Task: estimate the rev-vdW-DF2 result for the reaction Rh(C2H4)2Cp(g) + 18 H2O(g) → Rh(s) + 9 CO2(g) + 49/2 H2(g) (remark: this method missed its lab check, putting depositions too far uphill).
Answer: electronic reaction energy ΔEr 7.45 eV, ΔG at 200 °C with each gas at 1 bar -4.06 eV, ΔG at 300 °C with each gas at 1 bar -5.58 eV and ΔG at 400 °C with each gas at 1 bar -7.15 eV

Q: What does HSE06 + Boltzmann transport with a constant mean free path give for MgAl2 (I4_1/amd, No. 141) (geometry optimized at the r²SCAN level) (remark: not checked against measurements)?
A: The relative resistivity change in a transverse magnetic field (orbital effect, averaged over three axes, B times mean free path of 100 T nm) is 7.7 %, the relative resistivity change in a transverse magnetic field (orbital effect, averaged over three axes, B times mean free path of 1000 T nm) is 110 %, the ordinary (orbital) longitudinal magnetoresistance averaged over three axes at a field–mean-free-path product of 100 T nm is 4.7 % and the ordinary (orbital) longitudinal magnetoresistance averaged over three axes at a field–mean-free-path product of 1000 T nm is 50 %.

Q: What does scalar-relativistic PBE0 give for an isolated pair of neutral Si and Se atoms (lowest electronic state found, relative to the separate atoms) (remark: not checked against measurements)?
A: The interaction energy at a separation of 0.5 Å is 966.9 eV, the interaction energy at a separation of 0.6 Å is 550.0 eV, the interaction energy at a separation of 0.7 Å is 316.8 eV, the interaction energy at a separation of 0.8 Å is 192.8 eV, the interaction energy at a separation of 0.9 Å is 123.5 eV and the interaction energy at a separation of 1 Å is 81.34 eV.

Task: estimate the ωB97M-V//ωB97X-D3(BJ) result for gas-phase ligand exchange between InF3 and AlH3 to form InHF2 and AlH2F (remark: not checked against measurements).
Answer: enthalpy of reaction at 298 K -174.1 kJ mol⁻¹, free enthalpy of reaction ΔrG at 100 °C and 1 bar -180.5 kJ mol⁻¹, free enthalpy of reaction ΔrG at 200 °C and 1 bar -182.4 kJ mol⁻¹, free enthalpy of reaction ΔrG at 300 °C and 1 bar -184.4 kJ mol⁻¹ and free enthalpy of reaction ΔrG at 400 °C and 1 bar -186.4 kJ mol⁻¹